Simulation summary

[PBEsol + Landauer transport] S segregated to the Σ11 (113)[11̄0] symmetric tilt GB in face-centred cubic Cu, substituting for Cu, 1.18 solute atoms per nm² (remark: the same calculation in r2SCAN missed its lab check on pure metals' clean boundaries; may not be converged): ΔγGB (specific resistance change from the clean GB) = 0.171 fΩ m², RA = 0.236 fΩ m², ⟨R⟩, average electron reflection probability = 21.2 %, areal Landauer conductance = 0.8962 ×10¹⁵ S/m²
[PBEsol + Landauer transport] H at the Σ13 (431)[-111] symmetric tilt grain boundary in bcc Mo, interstitial, 0.99 solute atoms per nm² (remark: the same calculation in r2SCAN missed its lab check on pure metals' clean boundaries; may not be converged): ΔγGB (specific resistance change from the clean GB) = -0.012 fΩ m², RA = 0.758 fΩ m², ⟨R⟩, average electron reflection probability = 48.2 %, areal Landauer conductance = 0.6357 ×10¹⁵ S/m²
[PBEsol + Landauer transport] Cu at the symmetric (101̄3)[12̄10] tilt GB in Ru (hcp), substituting for Ru, 2.25 solute atoms per nm² (remark: the same calculation in r2SCAN missed its lab check on pure metals' clean boundaries; may not be converged): ΔγGB (specific resistance change from the clean GB) = 0.096 fΩ m², RA = 0.416 fΩ m², ⟨R⟩, average electron reflection probability = 42.1 %, areal Landauer conductance = 1.011 ×10¹⁵ S/m²
[LAK + Landauer transport] Zn segregated to the Σ11 (113)[11̄0] symmetric tilt GB in face-centred cubic Ir, substituting for Ir, 8.16 solute atoms per nm² (remark: the same calculation in r2SCAN missed its lab check on pure metals' clean boundaries; may not be converged): ΔγGB (specific resistance change from the clean GB) = 0.444 fΩ m², RA = 0.742 fΩ m², ⟨R⟩, average electron reflection probability = 59.8 %, areal Landauer conductance = 0.8061 ×10¹⁵ S/m²
[LAK + Landauer transport] O segregated to the Σ11 (113)[11̄0] symmetric tilt GB in face-centred cubic Rh, interstitial, 1.19 solute atoms per nm² (remark: the same calculation in r2SCAN missed its lab check on pure metals' clean boundaries; may not be converged): ΔγGB (specific resistance change from the clean GB) = 0.048 fΩ m², RA = 0.234 fΩ m², ⟨R⟩, average electron reflection probability = 35.8 %, areal Landauer conductance = 1.527 ×10¹⁵ S/m²
[r2SCAN + Landauer transport] interstitial O at the asymmetric 104° grain boundary (2 -3 5)/(-1 0 -1) in MnP-type NiSi, site ranked 1 of 156 from the most stable by a learned potential, 0.79 solute atoms per nm² (remark: this method missed its lab check on pure metals' clean boundaries; may depend on the cell's size; may not be converged): ΔγGB (specific resistance change from the clean GB) = 0.010 fΩ m², RA = 1.95 fΩ m², R̄ (incident from (2 3̄ 5) grain) = 52.1 %, R̄ (incident from (1̄ 0 1̄) grain) = 55.7 %, areal Landauer conductance = 0.2766 ×10¹⁵ S/m²
[LAK + Landauer transport] Zn_Ru substitution at the Σ3 (112)[11̄0] STGB in CsCl-type RuAl, 4.59 solute atoms per nm² (remark: the same calculation in r2SCAN missed its lab check on pure metals' clean boundaries; the solute changed the boundary's structure; may not be converged): ΔγGB (specific resistance change from the clean GB) = 1 fΩ m², RA = 1.70 fΩ m², ⟨R⟩, average electron reflection probability = 69.9 %, areal Landauer conductance = 0.4109 ×10¹⁵ S/m²
[PBEsol + Landauer transport] Cl substituting for Al at the Σ3 (112)[1-10] symmetric tilt grain boundary in CsCl-type NiAl, 1.24 solute atoms per nm² (remark: the same calculation in r2SCAN missed its lab check on pure metals' clean boundaries; may not be converged): ΔγGB (specific resistance change from the clean GB) = 0.151 fΩ m², RA = 0.432 fΩ m², ⟨R⟩, average electron reflection probability = 31.2 %, areal Landauer conductance = 0.7228 ×10¹⁵ S/m²
[r2SCAN + Landauer transport] S substituting for Si at the Σ9 (221)[1-10] symmetric tilt grain boundary in fluorite CoSi2, 2.36 solute atoms per nm² (remark: this method missed its lab check on pure metals' clean boundaries; may not be converged): ΔγGB (specific resistance change from the clean GB) = -0.12 fΩ m², RA = 1.86 fΩ m², ⟨R⟩, average electron reflection probability = 60.1 %, areal Landauer conductance = 0.3237 ×10¹⁵ S/m²